diffusion of the Cu self-interstitial along the metastable form of the Σ5 (310)[001] symmetric tilt grain boundary in θ-CuAl2 by PBEsol (remark: not checked against measurements; metastable, as the host can rebuild around the defect) -> ΔE_seg (reference: same defect in bulk CuAl2, negative = segregation favored) -1.20 eV